At the optB86b-vdW level, monoclinic Be2CdP8Si4Zn (space group C2) (remark: doubtful: it includes the strain energy of another functional's geometry) shows a mixing enthalpy with respect to Ama2 BeZnSi2P4 and Ama2 BeCdSi2P4 of 0.030 meV atom⁻¹.